Simulation summary

Formula, Symmetry, Functional, Result
MgCd2Cl6, "C2/m, No. 12", r2SCAN+rVV10, density of states effective mass of holes 7.1 m_e; effective DOS Nv (T = 300 K) 4.7e+20 per cm³; energy separation between the two highest valence bands 0.00 eV
RhPO4, "Imma, No. 74", DFT (r2SCAN), single-crystal elastic constant C11 219 GPa; single-crystal elastic constant C12 54.1 GPa; single-crystal elastic constant C13 58.0 GPa; single-crystal elastic constant C22 288 GPa; single-crystal elastic constant C23 43.8 GPa; single-crystal elastic constant C33 316 GPa